Simulation summary

Formula, Space group, Functional, Remark, Result
Cs4SiS4, P42/nmc, r2SCAN+rVV10 shifted to the HSE06 gap, -, refractive index in the long-wavelength limit 1.90; ion-clamped dielectric constant 3.61; index of refraction at 589 nm 1.95; long-wavelength birefringence 0.005; Δn at 589 nm 0.004; Abbe number (νd) 23
Zr4TiAg, P4/mmm, DFT-r2SCAN, -, N_4d(EF) of Zr in states/(eV·Zr atom) 0.84; N_3d(EF) of Ti in states/(eV·Ti atom) 1.49; N_4d(EF) of Ag in states/(eV·Ag atom) 0.056
NaTlCd2Br6, C2/c, r2SCAN+rVV10, -, E_f -1.09 eV atom⁻¹
Nb3Pd2, I4/mmm, DFT-r2SCAN, -, N_4d(EF) of Nb in states/(eV·Nb atom) 1.00; N_4d(EF) of Pd in states/(eV·Pd atom) 0.22
Sc3Se, Cmcm, DFT-r2SCAN, -, shear modulus 47.5 GPa; Young's modulus (Y) 117 GPa; lateral contraction ratio ν 0.23; mass density 4.17 g cm⁻³; inverse volume compressibility 72.2 GPa; universal anisotropic index 0.41
ZnMnWO6, P42nm, r2SCAN+U, -, magnitude of the Mn quadrupole coupling constant 3.67 MHz; Mn NQR frequency ν_NQR (highest line) 1.08 MHz; principal component of the electric field gradient at the tungsten site 3.77 ×10²¹ V/m²; EFG asymmetry parameter η at the W site 0.05
CsPbPSe4, Pnma, r2SCAN+rVV10, -, E_f -0.70 eV atom⁻¹
KAg3S2, Fd-3m, DFT-r2SCAN, elastically unstable, stiffness coefficient c11 45.6 GPa; stiffness coefficient c12 13.2 GPa; stiffness coefficient c44 -2.4 GPa
W3MoSe6S2, P3m1, r2SCAN+rVV10 shifted to the HSE06 gap, -, ordinary refractive index at 589 nm 4.75; nc(589 nm) 3.27
Mg2Ir, I4/mmm, DFT-r2SCAN, -, compression modulus 84 GPa
MoMnAs2, Pmn21, DFT-r2SCAN, -, nearest-neighbour bond length d(Mn–As) 2.48 Å; nearest-neighbour bond length d(Mo–As) 2.48 Å
SrPtAsO6, P312, DFT-r2SCAN, -, λ at the reflectance dip 570 nm; reflectance at the dip 9 %
C30H40CoN6, P-1, r2SCAN+rVV10, -, splitting between the top valence band and the next same-spin band 0.09 eV; separation of the valence-band edges of the two spin channels 0.34 eV
RbAuBr2Cl, C2/m, r2SCAN+rVV10, -, Pugh's ductility index (B/G) 3.30; speed of longitudinal sound waves 2.33 km s⁻¹; transverse speed of sound 1.08 km s⁻¹; average acoustic velocity 1.22 km s⁻¹; TD 116 K; minimum lattice thermal conductivity 0.25 W/m-K
SrCaIr4, F-43m, DFT-r2SCAN, -, ⟨V_Bader⟩(Sr) 15.6 Å^3; ⟨V_Bader⟩(Ca) 12.3 Å^3; ⟨V_Bader⟩(Ir) 20.7 Å^3
SmCoGe2, Cmcm, DFT-r2SCAN, -, nearest-neighbour bond length d(Co–Ge) 2.26 Å; nearest-neighbour bond length d(Sm–Ge) 3.12 Å